[DFT-PBE] AlIn2N3 [P3m1, trigonal], C-for-N substitution (site 1 of 6), 16.7% C doping: unit cell dimension a = 3.430 angstrom, lattice parameter c = 17.04 angstrom, mean distance between the dopant and its 4 nearest neighbours = 2.123 angstrom, change in average atomic volume = 2.230 %
[DFT-PBEsol] BPC2 [P2221]: unit cell dimension a = 4.035 angstrom, unit cell dimension b = 4.058 angstrom, lattice parameter c = 4.010 angstrom, density = 3.328 g/cm^3, ⟨dNN⟩ = 1.700 angstrom, shortest interatomic distance = 1.645 angstrom
[DFT-PBEsol] Pb2SeTe [R-3m, rhombohedral]: unit cell dimension a = 4.435 angstrom, lattice parameter c = 21.71 angstrom, density = 8.365 g/cm^3, ⟨dNN⟩ = 3.102 angstrom, shortest interatomic distance = 3.067 angstrom
[DFT-PBE] spinel CdIn2O4, Ti-for-In substitution, 1/8 substitution: unit cell dimension a = 9.299 angstrom, mean distance between the dopant and its 6 nearest neighbours = 2.025 angstrom, change in average atomic volume = -1.052 %
[DFT-PBE] AsBiCaMn [I-4m2, tetragonal], Fe-for-Mn substitution, at a (001) biaxial strain of +3% (ordered structure's axes), site fraction 1/10: unit cell dimension a = 4.465 angstrom, lattice parameter c = 20.20 angstrom, mean distance between the dopant and its 4 nearest neighbours = 2.522 angstrom, change in average atomic volume = -0.435 %
[DFT-PBE] w-BN [P63mc, hexagonal], P-for-N substitution, 1/18 substitution: unit cell dimension a = 2.597 angstrom, lattice parameter c = 4.298 angstrom, mean distance between the dopant and its 4 nearest neighbours = 1.793 angstrom, change in average atomic volume = 5.083 %
[DFT-PBE] CaCdAsI [Pmm2]: unit cell dimension a = 4.665 angstrom, unit cell dimension b = 4.990 angstrom, lattice parameter c = 6.846 angstrom, density = 3.692 g/cm^3, ⟨dNN⟩ = 2.784 angstrom, avg. distance from As to its 4 NNs = 2.722 angstrom
[PBE+D3(BJ)] S4VZr [P-6m2, hexagonal], P-for-S substitution (next to 3 Zr), doped at 1 in 16, biaxially strained by +1% in the (0001) plane: unit cell dimension a = 3.390 angstrom, lattice parameter c = 11.49 angstrom, mean distance between the dopant and its 3 nearest neighbours = 2.558 angstrom, change in average atomic volume = -1.329 %